Calculated properties

BaInGa3 [I4mm] by r2SCAN meta-GGA -> optical absorption per unit volume of a small spherical particle in water between 400 and 700 nm 12 μm²/μm³, optical absorption per unit volume of a small spherical particle in water between 700 and 1350 nm 4.7 μm²/μm³
AgMn2Se4 [Fd-3m] by r2SCAN meta-GGA -> ω_p 2.23 eV, rms band velocity at the Fermi level 3.31 ×10⁵ m/s, ρλ 36.5 ×10⁻¹⁶ Ω m², degree of transport spin polarisation 100 %
Hf₃CSe₃ [P2₁/m, #11] by HSE06 hybrid DFT -> computed bandgap 0.0 eV
Sr₂AlO₃F [P4/nmm, #129] by r2SCAN meta-GGA -> aluminum 3p occupation number per atom 0.7, Al 3p-band center vs. VBM (occupied states) -4.05 eV, oxygen 2p occupation number per atom 5.3, O 2p-band center vs. VBM (occupied states) -2.43 eV, fluorine 2p occupation number per atom 5.8, F 2p-band center vs. VBM (occupied states) -4.93 eV